First-principles data

compound & symmetry & functional & electron mean free path at 300 K [nm] \\
\hline
Ni2 P2 Sr1 & I4/mmm & phonons alone in PBEsol, at 300 K & 3.7 \\
ThRu & Cmcm & phonons alone in PBEsol, at 300 K & 6.8 \\
Ir1 Zn1 & P-6m2 & phonons alone in PBEsol, at 300 K & 9.9 \\
Ga1 Ni4 Sr1 & P-6m2 & phonons alone in PBEsol, at 300 K & 7.0 \\
Be1 Co1 Ni1 Si2 & P3m1 & phonons alone in PBEsol, at 300 K & 21.9 \\
BaAg2GeAs & I4mm & phonons alone in PBEsol, at 300 K & 10.5 \\
TcRh2 & P-3m1 & phonons alone in PBEsol, at 300 K & 6.4 \\
Ru1 Tc1 V2 & Fm-3m & phonons alone in PBEsol, at 300 K & 2.9 \\
Ce1 Si5 & Immm & phonons alone in PBEsol, at 300 K & 8.3 \\
Pt2 Zn1 & I4/mmm & phonons alone in PBEsol, at 300 K & 19.6 \\
LiLaSb2 & I4/mmm & phonons alone in PBEsol, at 300 K & 9.4 \\
yttrium dialuminide & Fd-3m & phonons alone in PBEsol, at 300 K & 6.3 \\
Cs1 Hg4 Na1 & P6/mmm & phonons alone in PBEsol, at 300 K & 5.1 \\
delta-Ni$_{2}$Al$_{3}$ & P-3m1 & phonons alone in PBEsol, at 300 K & 28.4 \\
Al1 B2 Hf2 & P-6m2 & phonons alone in PBEsol, at 300 K & 10.7 \\
Al2 Ba1 Pt3 & P6/mmm & phonons alone in PBEsol, at 300 K & 9.2 \\
NaCl-type yttrium monoselenide & - & phonons alone in r2SCAN, at 300 K & 2.9 \\
SrPd2P2 & I4/mmm & phonons alone in PBEsol, at 300 K & 7.6 \\
ditantalum silicide & I4/mcm & phonons alone in PBEsol, at 300 K & 5.3 \\
Hf3Te2 & I4/mmm & phonons alone in PBEsol, at 300 K & 4.9 \\
Ca1 H1 Si1 & R-3m & phonons alone in PBEsol, at 300 K & 8.5 \\
H4 Hf1 Mg1 & P4/mmm & phonons alone in PBEsol, at 300 K & 10.1 \\
BaCuGe & P63/mmc & phonons alone in PBEsol, at 300 K & 4.2 \\
LiIrAl2 & Fm-3m & phonons alone in PBEsol, at 300 K & 10.1 \\
Co1 Ni1 Si4 & P4/mmm & phonons alone in PBEsol, at 300 K & 21.9 \\
Cs1 Ir2 P2 & I4/mmm & phonons alone in PBEsol, at 300 K & 13.0 \\
Au1 Ba1 Cs1 Hg3 & P3m1 & phonons alone in PBEsol, at 300 K & 3.2 \\
Ni1 O1 P1 Y1 & P4/nmm & phonons alone in PBEsol, at 300 K & 5.5 \\
Pb1 Se1 Th1 & P4/nmm & phonons alone in PBEsol, at 300 K & 17.3 \\
LuAg4In & F-43m & phonons alone in PBEsol, at 300 K & 21.4 \\
beta-zirconium monosilicide & - & phonons alone in PBEsol, at 300 K & 20.1 \\
Li2PdF & R-3m & phonons alone in PBEsol, at 300 K & 28.8 \\